Calculations on HBr/Si(100)-(2×1) with OH and H on opposite ends of each dimer and every OH on the same side of the row (coverage 0.85 per nm², reacted: split into Br (unbound) and H (on O), 1 Br-H bond opened) with ωB97M-V//r2SCAN+rVV10 (remark: not checked against measurements; other products may be lower) yield an adsorption energy with surface reaction, referenced to the gas-phase molecule (exothermic negative) of -0.44 eV. With detailed balance with unit sticking on optB88-vdW//rev-vdW-DF2, we obtain for the SiH₃Br adsorbate on the Si termination of hexagonal MoSi₂(101̄1) (remark: the same calculation in rev-vdW-DF2 missed its lab check on binding energies) a log10(k_des/s⁻¹) at 200 °C of 10.9, a log10(k_des/s⁻¹) at 300 °C of 11.5 and a log10(k_des/s⁻¹) at 400 °C of 12.0. With PBE0-D3(BJ)//ωB97X-D3(BJ), we obtain for the gas-phase dissociative ionization e⁻ + IrCp(CO)(py) → IrCp(py)⁺ (rearranged) + CO + 2 e⁻ (py: pyridine) (remark: not checked against measurements) a thermodynamic threshold energy at 0 K of 8.04 eV. With r2SCAN+rVV10, we obtain for the reaction O-H* + GaEt3 → O-GaEt2* + C2H6 (first ligand exchange) on hydroxylated monoclinic HfO2(-111), with 2.3 terminal OH and 2.3 bridging OH per nm² (1.31 nm² cell) (remark: other bonds change too) a d_Ga-O (new bond, final state) of 1.92 Å.